LaCuAg3Si2 (space group Amm2) by N12 -> density of states N(E) averaged over approximately E_F ± 0.2 eV 0.344 states/eV per atom
MgTiCdGa (space group Pmmm) by rMS-RPBEl -> density of states N(E) averaged over approximately E_F ± 0.2 eV 0.488 states/eV per atom, avg. Fermi velocity v_F 4.243 10⁵ m/s